Computed values

Q: What does HSE06 hybrid DFT give for a Te-on-S substitution (Te_S) (site 3 of 3) in Cd5ZnS5Se in R3 (1/10 substitution) (remark: doubtful: it includes the strain energy of another functional's geometry)?
A: The substitution energy E_sub is 0.7 eV.

Task: estimate the PET-OMat-S (machine-learned potential) result for a Co-on-Al substitution (Co_Al) in γ-titanium aluminide in P4/mmm (1/16 substitution).
Answer: substitution energy E_sub 0.5 eV

Task: estimate the DFT-LDA result for Bi substituting for Ir in TaIrSi in Pnma (1 in 8) (remark: doubtful: it includes the strain energy of another functional's geometry).
Answer: substitution energy E_sub 7.0 eV

Q: What does DFT (PBEsol) give for a Ta-on-Zn substitution (Ta_Zn) in chalcopyrite zinc germanium arsenide (1/8 substitution)?
A: The substitution energy E_sub is 2.3 eV.

Task: estimate the PET-OMAD-S (machine-learned potential) result for a Br-on-S substitution (Br_S) (site 5 of 5) in Zr4S5SeTe2 in Pm (1/15 substitution) (remark: doubtful: it includes the strain energy of another functional's geometry).
Answer: substitution energy E_sub -0.2 eV

Q: What does r2SCAN+D3(BJ) give for Bi substituting for Nb in NbReS4 in P-1 (1 in 6)?
A: The substitution energy E_sub is 4.3 eV.

Task: estimate the r2SCAN meta-GGA result for an Y-on-Ba substitution (Y_Ba) in BaMg2Si2 in I4/mmm (1/5 substitution).
Answer: substitution energy E_sub 0.7 eV

Task: estimate the r2SCAN meta-GGA result for a Cu-on-Mn substitution (Cu_Mn) in lithium manganese phosphate in Cmcm (1/4 substitution) (remark: not the ground state; doubtful: it includes the strain energy of another functional's geometry).
Answer: substitution energy E_sub 3.1 eV

Q: What does PET-MAD-S 1.6 (machine-learned potential) give for Ge substituting for As in Pa3As4 in I-43d (1 in 16)?
A: The substitution energy E_sub is 1.1 eV.

Task: estimate the r2SCAN meta-GGA result for a Zr-on-Hg substitution (Zr_Hg) in β-mercury sulfide in F-43m (1/16 substitution).
Answer: substitution energy E_sub -2.4 eV

Task: estimate the AM05 result for a Ge-on-Bi substitution (Ge_Bi) (next to 8 Bi and 4 Sr) in ordered Sr0.5Ca0.5Bi3 in P4/mmm (1/24 substitution) (remark: doubtful: it includes the strain energy of another functional's geometry).
Answer: substitution energy E_sub 0.5 eV

Q: What does HSE06 hybrid DFT give for a S-on-Sb substitution (S_Sb) in GaAl3N2Sb2 in Cmm2 (1/8 substitution)?
A: The substitution energy E_sub is -1.3 eV.

Q: What does DFT (PBEsol) give for Pb substituting for Na (next to 4 As, 5 Na and 3 Tl) in Na2TlAs in P21/m (1 in 24)?
A: The substitution energy E_sub is 0.8 eV.

Task: estimate the HSE06 hybrid DFT result for an As-on-Te substitution (As_Te) (site 2 of 3) in Pb6SSe2Te3 in P1 (1/6 substitution) (remark: doubtful: it includes the strain energy of another functional's geometry).
Answer: substitution energy E_sub 1.4 eV

Task: estimate the MACE-MPA-0 (machine-learned potential) result for a Ni-on-Zn substitution (Ni_Zn) in chalcopyrite zinc tin phosphide in I-42d (1/8 substitution).
Answer: substitution energy E_sub 0.3 eV

Task: estimate the r2SCAN+SOC result for Sb substituting for V (12-fold site) in V5Se4 in I4/m (1 in 15) (remark: doubtful: it includes the strain energy of another functional's geometry).
Answer: substitution energy E_sub 3.3 eV

Task: estimate the r2SCAN+D3(BJ) result for a Ge-on-Al substitution (Ge_Al) (site 1 of 3) in In3Ga2Al3As8 in Cm (1/9 substitution) (remark: doubtful).
Answer: substitution energy E_sub 1.9 eV

Task: estimate the PET-MAD-S 1.6 (machine-learned potential) result for a F-on-S substitution (F_S) (next to 6 Hf) in HfZrCS in P-6m2 (1/8 substitution).
Answer: substitution energy E_sub -0.4 eV

Q: What does vdW-DF-cx give for a Ca-on-La substitution (Ca_La) in La2RuNi3 in R-3m (1/8 substitution) (remark: doubtful: it includes the strain energy of another functional's geometry)?
A: The substitution energy E_sub is 0.4 eV.

Task: estimate the DFT (PBEsol) result for a Ti-on-Hf substitution (Ti_Hf) (site 2 of 2) in Sr3CaHf4O12 in Pm (1/8 substitution).
Answer: substitution energy E_sub 1.1 eV

Task: estimate the HSE06 hybrid DFT result for a Cd-on-Li substitution (Cd_Li) in Li2CuAsS4 in I-42m (1/8 substitution) (remark: doubtful: it includes the strain energy of another functional's geometry).
Answer: substitution energy E_sub 2.1 eV

Task: estimate the DFT (PBEsol) result for a S-on-Se substitution (S_Se) in rock-salt cadmium selenide (1/27 substitution).
Answer: substitution energy E_sub -0.1 eV

Q: What does vdW-DF-cx give for an In-on-Ti substitution (In_Ti) in 1T-titanium ditelluride in P-3m1 (1/9 substitution) (remark: doubtful: it includes the strain energy of another functional's geometry)?
A: The substitution energy E_sub is 2.4 eV.

Q: What does r2SCAN+rVV10 give for a S-on-N substitution (S_N) (next to 2 Fe) in Ca2FeN2 in C2/m (1/12 substitution) (remark: not the ground state; doubtful: it includes the strain energy of another functional's geometry)?
A: The substitution energy E_sub is -0.8 eV.